DFT results

LuSeO3F (P21/m), (010) surface, 3.4 Å film / HISS / E_vac − E_VBM: 7.77 eV